DFT results

crystal; space group; method; theoretical E_gap [eV]
Ga7As5Sb2; R3m, #160; r2SCAN; 0.00